Simulation summary

α-cristobalite SiO₂(101) surface with 4.9 single silanol groups per nm², band of the antisymmetric C-H stretch of CH3 bonded to C (6 modes per cell) at the reacting site after the step O-H* + Hf(OEt)4 → O-Hf(OEt)3* + EtOH, lateral cell size 1.6 nm² | rev-vdW-DF2 (remark: not checked against measurements; the product may have lower forms) | infrared intensity (per cell, field normal to the surface): 38 km/mol